Computed values

HSEsol run on MnCo2Pb intermetallic (Fm-3m) (remark: doubtful) finished: minimum optical phonon frequency ω_min at the Γ point (imaginary modes negative) = 147.8 1/cm
PBEsol run on RaSrBr4 (R-3m), +3% biaxial strain in the (0001) plane, other dimensions held finished: calculated bandgap energy = 3.9 eV
SevenNet-0 (machine-learned potential) run on Nb8AsP7 (Cmm2) finished: average volume per atom = 16 Å³/atom
r2SCAN+SOC run on Ag2IrCuAl2 intermetallic (F222) (remark: doubtful: this method may have relaxed the cell to another structure than the given one) finished: average volume per atom = 18 Å³/atom